rhombohedral Zn16AuSc2 in R3m; DFT-r2SCAN; electrons per atom (filled shells, Sc 3d): 2.3; band centre from the Fermi level (filled shells, Sc 3d): -1.60 eV; electrons per atom (filled shells, Au 5d): 9.8; band centre from the Fermi level (filled shells, Au 5d): -5.17 eV; electrons per atom (filled shells, Zn 3d): 10; band centre from the Fermi level (filled shells, Zn 3d): -7.86 eV
orthorhombic SnZnCuHf in Pmmm; DFT-r2SCAN; electrons per atom (filled shells, Sn 5s): 1.4; band centre from the Fermi level (filled shells, Sn 5s): -8.30 eV; electrons per atom (filled shells, Sn 5p): 3.2; band centre from the Fermi level (filled shells, Sn 5p): -3.74 eV
triclinic C14H8BrFe2NO6S2 in P-1; r²SCAN+rVV10; electrons per atom (filled shells, N 2p): 3.2; band centre from the valence band top (filled shells, N 2p): -5.33 eV; electrons per atom (filled shells, H 1s): 0.7; band centre from the valence band top (filled shells, H 1s): -6.56 eV; electrons per atom (filled shells, Fe 3d): 6.9; band centre from the valence band top (filled shells, Fe 3d): -2.55 eV
rhombohedral RbCmSe2 in R-3m; r²SCAN+rVV10; electrons per atom (filled shells, Rb 4p): 6.0; band centre from the valence band top (filled shells, Rb 4p): -10.49 eV; electrons per atom (filled shells, Cm 6d): 1.8; electrons per atom (filled shells, Cm 5f): 7.1; band centre from the valence band top (filled shells, Cm 5f): -2.46 eV; electrons per atom (filled shells, Se 4p): 4.8
trigonal PuRhPbO6 in P-31c; r²SCAN+U; electrons per atom (filled shells, Pb 6s): 1.8; band centre from the valence band top (filled shells, Pb 6s): -5.68 eV; electrons per atom (filled shells, Pb 6p): 0.8; band centre from the valence band top (filled shells, Pb 6p): -4.01 eV; electrons per atom (filled shells, Rh 4d): 7.1; band centre from the valence band top (filled shells, Rh 4d): -2.74 eV
hexagonal MoHfP in P-62m; DFT-r2SCAN; electrons per atom (filled shells, Hf 5d): 3.1; band centre from the Fermi level (filled shells, Hf 5d): -2.87 eV; electrons per atom (filled shells, Mo 4d): 5.5; band centre from the Fermi level (filled shells, Mo 4d): -2.26 eV; electrons per atom (filled shells, P 3p): 3.5; band centre from the Fermi level (filled shells, P 3p): -4.76 eV
PaSn4S7 in Cm; r²SCAN+rVV10; electrons per atom (filled shells, Pa 6d): 2.7; electrons per atom (filled shells, Pa 5f): 1.6; band centre from the Fermi level (filled shells, Pa 5f): -2.53 eV; electrons per atom (filled shells, Sn 5s): 1.8; band centre from the Fermi level (filled shells, Sn 5s): -6.04 eV; electrons per atom (filled shells, Sn 5p): 1.7
rhombohedral In3Au6Cu in R-3; DFT-r2SCAN; electrons per atom (filled shells, Cu 3d): 9.8; band centre from the Fermi level (filled shells, Cu 3d): -2.52 eV; electrons per atom (filled shells, Au 5d): 9.7; band centre from the Fermi level (filled shells, Au 5d): -4.78 eV; electrons per atom (filled shells, In 5s): 1.3; band centre from the Fermi level (filled shells, In 5s): -5.76 eV